First-principles data

Fr2O in Fd-3m by r2SCAN+rVV10 -> bulk modulus 17 GPa
tetragonal LaDyO2Cl2(100) surface in P4mm by r2SCAN+rVV10 -> surface energy 1.01 J/m²
BiGe7O15F in P1 by hybrid DFT (HSE06) -> computed least direct gap 4.95 eV, density 3.93 g/cm³, energy above competing phases 71 meV/atom
monoclinic KNaBaO2(001) surface in P21/m by r2SCAN+rVV10 -> semilocal ionisation energy 2.25 eV, semilocal electron affinity -0.90 eV
rhombohedral Na9Li3BiNb3O16 in R3m by hybrid DFT (HSE06) -> computed band gap 3.87 eV
tetragonal Sc5Hf2Ta3Os10(102) surface in I4/mmm by DFT (PBEsol) -> surface energy 3.08 J/m²
Li2VCl6 in R-3 by r2SCAN+rVV10 -> net magnetic moment 0.11 μB per atom
orthorhombic YGaN2(100) surface in Pna21 by DFT (r2SCAN) -> ionization potential 3.57 eV
monoclinic LuY9Co8Al6 in Pm by DFT (r2SCAN) -> largest atomic moment 1.47 μB, magnetisation 0.00 T, size of the spin polarisation at Fermi level 2 %, lead of parallel spins over the best other order -56 meV per magnetic atom
triclinic CuMn2AlO6 in P-1 by r2SCAN+U -> shear modulus 52 GPa, Young's modulus 135 GPa
orthorhombic MgGa3GeN5 in Cmc21 by hybrid DFT (HSE06) -> computed least direct gap 2.75 eV, computed band gap with spin-orbit coupling 2.75 eV
tetragonal ZnGa2SnN4(112) surface in I-42m by DFT (r2SCAN) (remark: may be polar) -> surface energy 2.30 J/m²
triclinic Tb6PtI10 in P-1 by the study of doping limits (r2SCAN+rVV10, against HSE06's band edges) -> p-type doping limit above the valence-band top -0.60 eV, n-type doping limit below the conduction-band bottom -0.60 eV
tetragonal Hf2Si in I4/mcm by DFT (r2SCAN) -> shear modulus 109 GPa, Young's modulus 263 GPa
triclinic Zr8Sn15TcO47F(10-1) surface in P1 by DFT (r2SCAN) -> surface energy 1.23 J/m²
monoclinic LiGd2SiB3O10 in Pc by r2SCAN+U, at the ground state's structure -> estimated depth of Ce³⁺'s 5d level below the conduction band 0.82 eV
tetragonal Mg4Rh2AgAuSb4(112) surface in I-4 by RPBE -> adsorption energy of H by RPBE -0.38 eV
LiNbO3-type FeScO3 by DFT (PBEsol) -> density 4.67 g/cm³, energy above competing phases 55 meV/atom
Hf2AlN MAX phase(10-10) surface by r2SCAN+rVV10 -> surface energy 1.99 J/m²
trigonal Bi2NiO6 in P-31m by r2SCAN+U -> formation energy -0.93 eV per atom
AlB2-type YB2(11-22) surface in P6/mmm by DFT (r2SCAN) -> surface energy 1.99 J/m²
orthorhombic Ti(CN2)2 in Pbcn by r2SCAN+rVV10 -> net magnetic moment 0.00 μB per atom
orthorhombic SnO in Pca21 by DFT (r2SCAN) -> formation energy -1.36 eV per atom [observed: SnO (P4/nmm): formation enthalpy = -286.4 kJ/mol, or -1.484 eV/atom (298 K)]
orthorhombic CuTiRuO6 in Pna21 by DFT (r2SCAN) -> largest atomic moment 1.17 μB, magnetisation 0.13 T, lead of parallel spins over the best other order -130 meV per magnetic atom
Mo3Al2C in P4132, (221) surface by DFT (r2SCAN) -> surface energy 2.27 J/m²
orthorhombic Ga2Mo3O12 in Pbcn by NEVPT2 -> energy of Cr³⁺'s ⁴T2 band 2.00 eV, energy of Cr³⁺'s ⁴T1(F) band 3.02 eV
hexagonal Sc2MgN(10-10) surface in P63/mmc by DFT (r2SCAN) -> work function 3.39 eV
CuMg(OH)4 in C2/c, (101) surface by r2SCAN+U+rVV10 -> surface energy 0.47 J/m²
FeB-type MnB in Pnma, (210) surface by DFT (r2SCAN) -> adsorption energy of whole H2O in r2SCAN -0.64 eV
Cu2AlBSe4 in I-4 by hybrid DFT (HSE06) -> computed least direct gap 2.65 eV, computed band gap with spin-orbit coupling 2.60 eV, density 5.14 g/cm³, energy above competing phases 14 meV/atom
Sc2CSe in P63/mmc, (10-10) surface by DFT (r2SCAN) -> work function 4.35 eV
orthorhombic SrGa2S4(110) surface in Fddd by DFT (r2SCAN) -> surface energy 0.48 J/m²